First-principles data

Within PBEsol on HSE06 geometries, a pair made of an interstitial fluorine atom and chlorine incorporated on the oxygen sublattice in monoclinic ZrO2 (charge -1, spin 1/2, on the O site with 3 Zr at a mean 2.09 Å, about C1 symmetry, nucleus: Zr with 7 O at 2.04 to 2.35 Å and 1 Cl at 3.26 Å, 4.01 Å from the atom with the most spin) (remark: not checked against measurements; the sign means little, as η is near 1) is found to have an e²qQ/h (⁹¹Zr) of 27.3 MHz.